First-principles data

* cubic yttrium sesquioxide (space group Ia3̄, #206), substitutional Co on the Y site (CoY), ground-state configuration in each charge state: hybrid DFT (HSE06) (remark: the supercell may bias an open shell's anisotropy; not checked against measurements) lowest principal value of the force dipole tensor at defect charge q = -1, Fermi level at the top of the valence band (positive when it dilates the crystal) -6.4 eV, intermediate principal component of the defect elastic dipole in charge state -1, Fermi energy at the valence-band maximum, positive for a defect that expands the host -6.4 eV, largest principal value of the elastic dipole tensor in charge state -1 with the Fermi level at the VBM (positive for lattice expansion) -2.5 eV